DFT results

The (112̄0) facet of ordered Cd₀.₅Hg₀.₅Te (#156) (9.2 Å film) was studied in AM05, where its surface formation energy equals 0.2 J m-2.

Within HSE06@PBE, a two-dimensional crystal of Sb₂Ge₃O₉ (#176) (2 layers) is found to have an electron affinity (EA) of 1.8 eV.

Within PBE+D3(BJ), a neutral Cl interstitial in beta-TiCl3 (P63/mcm) (24-atom cell) is found to have a maximum host-atom displacement of 1.897 Å.

NbTaLuLaO₈ (#3) was studied in DFT (PBEsol), where its average bond length from Lu to its 8 closest atoms equals 2.362 Å and its average bond length from La to its 8 closest atoms equals 2.453 Å.

Within MACE-MPA-0 (machine-learned potential), the neutral point defect V(Si) (site 1 of 3) in HfSiC₂ (#156) (36-atom cell, from the pure elements) is found to have a defect formation enthalpy ΔH_f of 5.1 eV.

A two-dimensional crystal of ZnPS₃ (#12) (1 layer) was studied in r2SCAN+D3(BJ), where its CBM effective mass equals 0.30 m₀.

Within DFT (PBEsol), the (010) facet of Sn₂CuAu (#58) (10.9 Å film) (remark: doubtful) is found to have a density of states within about 0.2 eV of the Fermi energy of 0.426 states/eV per atom.

The (112̄0) facet of LuLaO₃ (#156) (7.5 Å film) was studied in PBE+D3, where its electron affinity (EA) equals 1.3 eV.

Within DFT (PBEsol), the (112̄0) facet of Zn₄SSeTe₂ (#156) (10.2 Å film) is found to have an average nearest-neighbor distance of 2.425 Å, a film thickness t from the outermost nuclear positions of 9.010 Å and a minimum nearest-neighbour distance of 2.233 Å.

Within r2SCAN meta-GGA, the (001) facet of Pd (#227) (8.4 Å film) is found to have an electron work function of 4.9 eV. As measured, Pd (Fm-3m) has a work function of 5.22 eV (polycrystal, photoelectric effect).

Within DFT (PBE), the point defect Fe(Ni) in ZnNiSb (#216) (1 in 8) (remark: doubtful: it includes the strain energy of another functional's geometry) is found to have a ΔE_sub of 1.0 eV.

Within r2SCAN meta-GGA, CdLi₄P₂ (#166) is found to have a calculated E_g^dir of 1.705 eV.